{"formula": "rhombohedral C5NbTa2W2", "sg": "R-3m, #166", "xc": "GGA-PBE", "theoretical band gap Eg [eV]": 0.00}